Computed values

formula; symmetry; system; theory; remark; result
polar orthorhombic (Pca21) ZrO2 with In on 12.5% of the cation sites and Nb on 12.5% of the cation sites; -; at zero stress, single quasirandom Zr24In4Nb4O64 supercell without domain walls, tensor axes: 1 long axis, 3 along P (P = 0 in fluorite); r²SCAN+rVV10; not checked against measurements; "elastic stiffness constant C11 307 GPa; elastic stiffness constant C22 363 GPa; elastic stiffness constant C33 353 GPa; elastic stiffness constant C23 119 GPa; elastic stiffness constant C13 84 GPa; elastic stiffness constant C12 119 GPa"
clean (001) surface of C54-type TiSi2; -; "MoO2Cl2 adsorbed on a full inhibitor layer of ethanol (bound by EtOH → C2H5O* + H*; 5.1 per nm²), cell footprint 1.57 nm²"; transition-state theory on rev-vdW-DF2//r²SCAN+rVV10; "not checked against measurements; it binds more strongly between the inhibitors; rates may be too high at low temperature; the slab has a lower form; with estimated vibrations"; 250 °C rate constant for desorption as the intact molecule, as log10(k/s⁻¹) 12.6
EtCOOH adsorbed on Si(100)-(2×1), with one H on each dimer atom; -; coverage 0.85 per nm², reacted: 1 of its O on 1 Si, 1 of its C on 1 Si, inserted into a surface bond, and in the surface 1 Si-Si bond opened; RPBE-D3//r²SCAN+rVV10; "not checked against measurements; other products may be lower"; reactive adsorption energy from the gas (negative if exothermic) -0.26 eV
H interstitial in 1:3:2 (In:Ga:Zn) amorphous In-Ga-Zn oxide; -; In–H configuration (1.73 Å), 2.35 Å between H and the closest O, charge state q = -1; r2SCAN meta-GGA; "a learned potential made the glass; this method's wavenumbers just missed their lab check"; "ω_max of H (harmonic) 1784 cm^-1; Bader charge on H -0.37 e"
defect-pyrochlore PbTiO3; -; stress-free, space group Cc; HSE06 on r²SCAN+rVV10 geometries; "not checked against measurements; the defect-pyrochlore cell's phonons weren't tested"; calculated bandgap energy 3.59 eV
reaction Mo(CH2CHCH2)Cp(CO)2* + O* → Mo(CH2CHCH2)(CO)2* + cyclo[CH(O)CHCHCHCH]* on Mo(110); -; -; RPBE//rev-vdW-DF2; this method puts whole depositions too far uphill; reaction energy at infinite separation of the adsorbed species 1.23 eV
wurtzite AlN; P63mc; Ni on Al's site, neutral, 3 unpaired electrons, 1e20 defects/cm³, averaged over directions; r²SCAN + T-matrix and Boltzmann transport; "this method missed its lab check; leaves out scattering by the defect's spin or reorientation"; "thermal conductivity (lattice part, 200 K) 295 W/(m·K); thermal conductivity (lattice part, 400 K) 138 W/(m·K); thermal conductivity (lattice part, 600 K) 93.4 W/(m·K)"
GaN (gallium nitride); -; Cr interstitial; r2SCAN meta-GGA; a lower state may be missing; "number of unpaired electrons (q = +3) 3; number of unpaired electrons (q = +2) 4; number of unpaired electrons (q = +1) 5; number of unpaired electrons (q = 0) 4; μ_Cr in the PAW sphere at defect charge state q = +3 2.48 Bohr magnetons; μ_Cr in the PAW sphere at defect charge state q = +2 3.09 Bohr magnetons"